With r2SCAN+U, we obtain for the magnesium cobalt oxide MgCoO2 (Pna21) a V/N of 12 Å³/atom.
With r2SCAN+U, we obtain for UO2Cl2 (uranyl chloride) (Pnma) a net spin moment of 0.0 μB/atom.
Calculations on Pb2V5O8(PO4)3 (P1) with r2SCAN+U (remark: the magnetic order is undecided) yield a largest site-resolved magnetic moment of 0.74 μB, a Js of 0.00 T and a magnetic energy difference ΔE = E_other − EFM (lowest-energy other order) of -1 meV per magnetic atom.
With r2SCAN+U+rVV10, we obtain for MnPO4 (P21/c) a V/N of 14 Å³/atom.
Calculations on NaLi4GaS4 (I-4) with HSEsol yield a formation energy of -1.2 eV per atom.
Calculations on ReN2 (rhenium dinitride) (P21/c) with r²SCAN yield a ρ_calc of 13.25 g cm⁻³, an energy above the convex hull of competing phases of 89 meV/atom, an atomisation energy per atom of 5.67 eV per atom and a density of states at the Fermi level of 0.03 per eV per atom.
With r²SCAN, we obtain for the cesium gold fluoride CsAu2F7 (C2/c) a V/N of 18 Å³/atom.
Calculations on Cu3Co3O8 (Pmm2) with r²SCAN yield a formation energy of -1.0 eV per atom.
With r²SCAN, we obtain for the zinc platinum oxide Zn2Pt3O8 (R3m) a calculated bandgap energy of 1.8 eV.
Calculations on orthorhombic Pt3Si with GGA-PBE yield a calculated bandgap energy of 0.0 eV.
With r2SCAN+U+rVV10, we obtain for TlMnO(OH)3 (P-1) a ρ_calc of 6.00 g cm⁻³.
With GGA-PBE, we obtain for the Li-Sc-Al compound LiSc2Al3 (P-3m1) a formation energy of -0.3 eV per atom.